First-principles data

| formula | space group | case | functional | ionization potential (IP) [eV] |
|---|---|---|---|---|
| Ba4Si2Te5Se3 | P1 | (100) surface, ending in Te (out of TeSe) over Ba2SiTe2, from the bulk band edges | r2SCAN+rVV10 | 5.50 |